DFT results

- tetragonal BaC2 (space group I4/mmm): BLYP volume per atom 24.3 Å3/atom